Computed values

When a substitutional Ni impurity at the Ga site in alpha-gallium nitride (charge 0, spin 3/2, about C3v symmetry, nucleus: Ga with 4 N at 1.94 to 1.96 Å, 3.17 Å from the atom with the most spin, mean of 3 alike, the lower in isotropic coupling's size of 2 such) is calculated with PBEsol on HSE06 geometries, the nuclear quadrupole coupling constant (NQCC) of gallium-69 is 2.71 MHz and the N↑ − N↓ in the atom's Voronoi cell is 0.008 electrons.